When La5Y3Sb8 (R-3m) (ε_biax = +2.25% in the (0001) plane) is calculated with vdW-DF3-opt1, the volume is 33 Å³/atom. When CrB-type LaGa (Cmcm) is calculated with HSE06 hybrid DFT, the volume is 28 Å³/atom. When Co2NiPt3 (P3m1) is calculated with MACE-MPA-0 (machine-learned potential), the elastic constant C44 is 38.06 GPa, the Poisson's ratio (Hill average) is 0.363, the longitudinal speed of sound in a polycrystal is 4.522 km/s, the transverse speed of sound in a polycrystal is 2.099 km/s and the elastic Debye temperature is 293.8 K. When KLiTlAs (R3m) is calculated with MVS, the computed band gap is 1.2 eV.